DFT results

Q: What does r2SCAN+U give for orthorhombic nickel arsenate?
A: The average QTAIM charge of Ni is 1.40 e, the average QTAIM charge of As is 2.81 e and the average QTAIM charge of O is -1.23 e.

Q: What does r2SCAN meta-GGA give for simple cubic tin?
A: The Fermi-level DOS including spin-orbit effects is 0.47 per eV per atom.

Task: estimate the r2SCAN meta-GGA result for Ga4PdSc (Cmcm).
Answer: formation enthalpy -0.52 eV atom⁻¹

Q: What does r2SCAN meta-GGA give for Ti2AlB2 (P4/mbm)?
A: The (ρλ)_max (worst transport axis) is 39.3 ×10⁻¹⁶ Ω m².

Q: What does r2SCAN meta-GGA give for Mg4Y3Ca (P4/mmm)?
A: The wavelength of the dip in reflectivity is 490 nm and the reflectivity at the dip is 49 %.

Task: estimate the r2SCAN+U result for MnVP2O8F2 (P-1).
Answer: average manganese spin moment with its induced spin polarisation included 4 μB

Q: What does r2SCAN+rVV10 give for GdSBr (P2_1/c)?
A: The calculated E_g^dir is 2.72 eV.

Q: What does r2SCAN meta-GGA give for PbK2F4 (Pbam)?
A: The modulus of elasticity in shear is 13.6 GPa, the elastic modulus (E) is 35.9 GPa, the ν is 0.32, the D_calc is 4.46 g cm⁻³, the hydrostatic bulk modulus is 30.4 GPa and the universal anisotropy index A^U is 0.73.